* tetragonal Ag2MgSnS4 (I-4): DFT-r2SCAN band gap's slope at 300 K -0.31 meV/K, band gap's zero point shift -103 meV, band gap's shift at 300 K -150 meV, band gap's change from 0 to 300 K -47 meV, mean electronic permittivity 5.90
* monoclinic Ge3TeSe2 (P2_1/m), p-type transport: r²SCAN + SOC (remark: The undoped crystal's own electrons and holes change the coefficient by 10 μV/K or more up to 10¹⁸ per cm³ at 300 K, up to 10¹⁹ at 600 K and up to 10²⁰ at 900 K, and the second set's often at heavier doping and lower temperature too. Those values, of which some even have their sign reversed, hang on the gap, and on giving electrons and holes the same relaxation time. r2SCAN usually makes a gap too narrow. HSE06 gives these bands a gap of 0.42 eV) highest power factor over relaxation time (300 K) 4.9 ×10¹⁰ W/(m K² s), highest power factor over relaxation time (600 K) 9.5 ×10¹⁰ W/(m K² s), highest power factor over relaxation time (900 K) 12 ×10¹⁰ W/(m K² s)
* Ba4P2O (I4/mmm): r²SCAN and r²SCAN+rVV10 (remark: has imaginary modes) electronic permittivity 7.33, refractive index 2.71, birefringence 0.093, reflectance below the gap 0.212, electronic polarisability 35.5 Å³ per formula unit, highest polar longitudinal frequency 323 cm-1
* 3R beta-copper(I) thiocyanate, copper 2p core state, reference: copper, in space group 225: DFT-r2SCAN binding energy from the valence band top 932.87 eV, binding energy shift 0.17 eV, initial state part of the shift -1.08 eV, screening part of the shift 1.25 eV
* rhombohedral MnGe2Te4 (R-3m), 300 K: r²SCAN+rVV10 median speed (heat carriers along the best direction) 1.2 km/s, median lifetime (heat carriers along the best direction) 13 ps
* Ba2TiVS6 (P-3m1): DFT-r2SCAN (remark: has imaginary modes; without LO-TO splitting) highest zone-center phonon 372 cm-1
* Cd2SnSiAs4 (I-42m): r²SCAN+rVV10 (remark: without LO-TO splitting) highest zone-center phonon 396 cm-1
* Re2SbO6 (C2/c): HSE06 + SOC undoped conductivity over relaxation time (best conducting, 300 K) 180 ×10¹⁸ per Ω m s, undoped conductivity over relaxation time (best conducting, 600 K) 180 ×10¹⁸ per Ω m s, undoped conductivity over relaxation time (best conducting, 900 K) 170 ×10¹⁸ per Ω m s, undoped conductivity over relaxation time (second, 300 K) 160 ×10¹⁸ per Ω m s, undoped conductivity over relaxation time (second, 600 K) 160 ×10¹⁸ per Ω m s, undoped conductivity over relaxation time (second, 900 K) 160 ×10¹⁸ per Ω m s
* rhombohedral B6C (R-3m): r²SCAN + SOC (remark: The undoped crystal's own electrons and holes change the coefficient by 10 μV/K or more up to 10²¹ per cm³ at 300 K, up to 10²¹ at 600 K and up to 10²¹ at 900 K, and the second set's often at heavier doping and lower temperature too. Those values hang on the overlap, and on giving electrons and holes the same relaxation time. r2SCAN can close a real gap) undoped Seebeck coefficient (a, 300 K) 23 μV/K, undoped Seebeck coefficient (a, 600 K) 15 μV/K, undoped Seebeck coefficient (a, 900 K) 6 μV/K, undoped Seebeck coefficient (c, 300 K) 113 μV/K, undoped Seebeck coefficient (c, 600 K) 135 μV/K, undoped Seebeck coefficient (c, 900 K) 133 μV/K
* BaAu2SnS4 (C2221), holes: r²SCAN + SOC (remark: The undoped crystal's own electrons and holes change the coefficient by 10 μV/K or more up to 10¹⁸ per cm³ at 900 K, and the second set's often at heavier doping and lower temperature too. Those values hang on the gap, and on giving electrons and holes the same relaxation time. r2SCAN usually makes a gap too narrow. HSE06 gives these bands a gap of 1.40 eV) highest power factor over relaxation time (300 K) 3.1 ×10¹⁰ W/(m K² s), highest power factor over relaxation time (600 K) 8.1 ×10¹⁰ W/(m K² s), highest power factor over relaxation time (900 K) 13 ×10¹⁰ W/(m K² s)
* YAl7N8 (Cm), holes: HSE06 + SOC (remark: The holes are so heavy that they may hop rather than move in bands, which the calculation assumes) Seebeck coefficient at 600 K (doping 1e+18 per cm³) 788 μV/K, Seebeck coefficient at 600 K (doping 1e+19 per cm³) 590 μV/K, Seebeck coefficient at 600 K (doping 1e+20 per cm³) 391 μV/K, Seebeck coefficient at 600 K (doping 1e+21 per cm³) 194 μV/K
* CrPTeS3 (C2/m), at 600 K: r²SCAN+rVV10 lattice thermal conductivity 2.4 W/(m K), isotopically pure lattice thermal conductivity 2.4 W/(m K), lattice thermal conductivity in 100 nm grains 1.7 W/(m K), lattice thermal diffusivity 1.4 mm²/s, isochoric heat capacity 1.71 MJ/(m³ K), heat capacity weighted anharmonic linewidth percent of frequency 2.4
* In2(CN2)3 (R-3c), electrons: HSE06 + SOC Seebeck coefficient at 600 K (doping 1e+18 per cm³) -568 μV/K, Seebeck coefficient at 600 K (doping 1e+19 per cm³) -371 μV/K, Seebeck coefficient at 600 K (doping 1e+20 per cm³) -184 μV/K, Seebeck coefficient at 600 K (doping 1e+21 per cm³) -57 μV/K
* Ce3AlVS7 (P63), at 600 K: DFT-r2SCAN cubic forces at classical thermal displacements percent of harmonic 25, four phonon percent of heat carrying phonons scattering 8, tunnelling percent of conductivity 25
* ZnCrTiS4 (Imma): DFT-r2SCAN rms displacement along one axis at 298 K (Zn) 0.095 Å, rms displacement along one axis at 298 K (Cr) 0.081 Å, rms displacement along one axis at 298 K (Ti) 0.089 Å, rms displacement along one axis at 298 K (S) 0.085 Å
* orthorhombic HgSnSe (Cmme): r²SCAN+rVV10 (remark: has imaginary modes) most imaginary phonon frequency -50 cm-1, highest phonon frequency 158 cm-1